Calculated properties

crystal; case; method; Bader charge of the reacting In atom at the transition state [e]; Bader charge of the reacting As atom at the transition state [e]; Bader charge of the reacting W atom at the transition state [e]; Bader charge of the reacting F atom at the transition state [e]
bare InAs(110); reaction WF6 → WF5* + F* (dissociative adsorption), 1.57 nm² cell; r2SCAN+rVV10; 1.13; -0.68; 2.98; -0.75